Calculated properties

- LaGaTeO6 (space group P-31c, No. 163): HSE06 calculated Eg 5.3 eV
- MgPdF6 (space group P-31c): r²SCAN calculated Eg 2.3 eV
- Pu2Br3F (space group C2/m, No. 12): HSE06 calculated Eg 0.3 eV
- C6H15ClN2O (space group P2_1, No. 4): HSE06 calculated Eg 6.0 eV
- Ag2PbF4 (silver lead fluoride) (space group I4_1/amd, No. 141): HSE06 calculated Eg 3.9 eV
- ZnGa2Te3Se (space group P1): HSE06 calculated Eg 1.8 eV
- Ba3ZnU2O9 (barium zinc uranium oxide) (space group P-3m1, No. 164): HSE06 calculated Eg 3.8 eV
- C12H13B2N (space group P-1, No. 2): HSE06 calculated Eg 3.4 eV